First-principles data

[DFT (PBEsol)] InGaAlP3 (space group P3m1): hole conductivity effective mass (directional harmonic mean) = 0.238 mₑ, G_VRH = 42.07 GPa, VRH-averaged elastic modulus E = 107.0 GPa, second-order elastic constant C11 = 139.9 GPa, second-order elastic constant C12 = 48.57 GPa
[DFT (PBE)] Mn2OS (space group R-3m): hole conductivity effective mass (directional harmonic mean) = 0.395 mₑ, maximum local spin moment = 4.152 μ_B